Computed values

- rock-salt CoO [Fm-3m]: r2SCAN+U mass density 6.43 g/cm^3, formation energy with respect to competing phases -86 meV per atom; vs measured: density = 6.44 g/cm³ (single crystal, 298 K)
- rhombohedral B₂MnO₆V [R3̄]: r2SCAN+U mass density 3.97 g/cm^3
- Tl4PbSe4 [P21/c]: r2SCAN+rVV10 mass density 8.09 g/cm^3, cohesive energy of the solid 2.98 eV per atom
- cubic Nb₆RhIr intermetallic [Pm3̄]: r2SCAN mass density 10.37 g/cm^3, formation energy with respect to competing phases 0 meV per atom, cohesive energy of the solid 6.80 eV per atom, DOS at the Fermi level 0.55 per eV per atom
- tetragonal rubidium iron fluoride Rb₂FeF₆ [I4/mmm]: r2SCAN+U mass density 3.69 g/cm^3, formation energy with respect to competing phases -27 meV per atom
- tetragonal CuOSeY [P4mm]: r2SCAN+rVV10 mass density 6.28 g/cm^3, formation energy with respect to competing phases 34 meV per atom, cohesive energy of the solid 5.70 eV per atom
- NaLaSb [P4/nmm]: r2SCAN mass density 5.17 g/cm^3, formation energy with respect to competing phases 79 meV per atom, cohesive energy of the solid 3.46 eV per atom, DOS at the Fermi level 0.45 per eV per atom
- cubic IOTl₃ [Pm3̄m]: r2SCAN+rVV10 mass density 8.64 g/cm^3, cohesive energy of the solid 2.74 eV per atom, DOS at the Fermi level 0.228 per eV per atom